Computed values

compound & space group & system & theory & result \\
\hline
Cu1 Pd6 Zn2(301) slab & P4₂/mnm & slab: large & DFT (r2SCAN) & r2SCAN-calculated adsorption energy E_ads for OOH 3.575 eV \\
B3 AlP & - & - & r²SCAN+rVV10 & conduction-band density of states effective mass 0.77 m0; hole DOS mass 2.40 m0; minimum interband spacing to the next-higher band over near-edge electron states 0.93 eV; m*e along the lightest axis 0.33 m0; effective electron mass mn* in the direction of largest mass 0.33 m0; splitting between the spin-up and spin-down conduction band minima 0.00 eV \\
S1 Ta1 Te1 & P2₁/m & - & r²SCAN+D4 & exfoliation energy 18.9 meV/Å^2; E_exf (no vdW term) 5.54 meV/Å^2 \\
Ge1 La1 Zn3(112) slab & I4mm & - & DFT (r2SCAN) & γ_surf 1.10 J/m² \\